| Formula | Symmetry | Functional | Electronic density of states near the Fermi level (within about 0.4 eV) [states/eV per atom] |
|---|---|---|---|
| HfWNb2O8 | Cmm2 | r²SCAN+rVV10 | 0.415 |